First-principles data

hydroxylated m-HfO2(-111) with 2.3 terminal OH, 2.3 bridging OH and 2.3 H2O per nm², C atom (in C6H18N3Zr; bonded to 3 H and N; one of 6 alike) of the adsorbed product of the step O-H* + Zr(NMe2)4 → O-Zr(NMe2)3* + HNMe2, surface coverage 0.76 nm⁻² / PBEsol ΔSCF on r2SCAN+rVV10 geometries (remark: not checked against measurements; the product may have lower forms) / core-level C 1s binding-energy shift (relative to C bonded to 3 H and N in gaseous Zr(NMe2)4, a mean over 8 such atoms) -0.44 eV
α-aluminum(III) oxide, complex of a zinc dopant on an aluminum site and a chlorine dopant on an oxygen site (ZnAl–ClO), charge +1, spin 1/2, about C1 symmetry, nucleus: O with 3 Al at 1.82 to 1.92 Å, 2.68 Å from the atom with the most spin / HSE / isotropic ¹⁷O hyperfine coupling a -4.01 MHz / axial ¹⁷O hyperfine coupling b (A∥ = a + 2b) -4.62 MHz / quadrupole coupling eQVzz/h of ¹⁷O 3.18 MHz / field-gradient asymmetry η 0.20 / net spin on the atom (in its Voronoi cell) 0.024 electrons / net s spin on the atom (in its PAW sphere) 0.001 electrons